SrLaAgS3 in P2_1/m, No. 11 by r2SCAN+rVV10 -> calculated band gap 1.76 eV